DFT results

gaseous V(O)Me, name: methyloxovanadium by r²SCAN-D4//ωB97X-D3(BJ) (remark: the singlet is spin-contaminated, so the true gap is probably about twice this) => electronic energy of the singlet relative to the triplet 0.29 eV
monoclinic (P21/c) Hf0.5Zr0.5O2 with Y on 6.25% of the cation sites, Ga on 6.25% of the cation sites and compensating vacancies on 3.12% of the O sites, stress-free, one quasi-random Hf14Zr14Y2Ga2O62 cell by HSE06 on r²SCAN+rVV10 geometries (remark: not checked against measurements) => energy relative to the polar Pca21 phase -47.8 meV per formula unit
wurtzite BeO, B substitutional on Be (BBe), charge +1, no free-carrier scattering, 1e20 defects/cm³, averaged over directions by PBEsol (partly with r²SCAN force constants) + T-matrix and Boltzmann transport (remark: the same calculation in r2SCAN missed its lab check on dopants that give free carriers) => lattice thermal conductivity at 300 K (with only the defect's mass change) 368 W/(m K)
aqueous-phase attack of the OH⁻ ion that cleaves the Si–N bond of Si(NH₂)₂(OH)-N(SiH₃)₂ (a cluster representing silicon nitride), 3 further explicit waters, etchant at 1 mol/L, associative path by ωB97M-V/SMD//B3LYP-D4 (remark: this method missed its lab check) => Gibbs energy of the reactant complex relative to the separated reactants (25 °C) -7.7 kJ/mol, Gibbs energy of the first transition state relative to the separated reactants (Si-O forms, 25 °C) 50.9 kJ/mol, Gibbs energy of the intermediate relative to the separated reactants (adduct, 25 °C) 23.6 kJ/mol, Gibbs energy of the second transition state relative to the separated reactants (Si-N breaks, 25 °C) 49.2 kJ/mol, Gibbs energy of the product complex relative to the separated reactants (25 °C) -23.7 kJ/mol
Ni(CH₂CHCH₂)₂* on Si-terminated NiSi₂(111) by optB88-vdW//rev-vdW-DF2 (remark: the same calculation in rev-vdW-DF2 missed its lab check) => adsorption energy (negative if bound) -2.99 eV, formation energy (against Ni(s), CH4(g) and H2(g)) 4.28 eV
otherwise hydrogen-covered (0001) face of 4H-SiC, reaction SiH3* + H* → SiH2* + H2(g) (elimination from an adsorbed fragment; the group's H leaves with the other site's H, and its Si atom bonds to that site) at two neighbouring top atoms (Si-SiH3 and Si-H), 0.98 nm² cell by r²SCAN+rVV10 (remark: not checked against measurements) => reaction energy (to the separated products) 1.53 eV, reaction energy (to the adsorbed products, before desorption) 1.50 eV, desorption energy of the gaseous product 0.03 eV
polar orthorhombic (Pca21) HfO2 with Ca on 6.25% of the cation sites and Mo on 6.25% of the cation sites, stress-free, one quasi-random Hf28Ca2Mo2O64 cell by GGA-PBEsol => mean static permittivity (at fixed strain) 25.0, static permittivity along the long axis a (at fixed strain) 21.9, static permittivity along b (at fixed strain) 27.5, static permittivity along the polar axis c (at fixed strain) 25.6
In-Ga-O in the amorphous phase (In:Ga at. ratio 2:1), O atom (bonded to 2 In and 1 Ga; 3.57 Å from the defect) at an O vacancy (charge 0; the missing O was bonded to 1 In and 2 Ga; nearest metals In at 1.7 Å, Ga at 1.8 Å, Ga at 2.5 Å, Ga at 3.3 Å and In at 3.4 Å) by HSE06 on r²SCAN geometries (remark: such values missed their lab check; a learned potential made the glass; includes a lasting rearrangement of the glass) => quadrupole coupling C_Q of ¹⁷O -5.64 MHz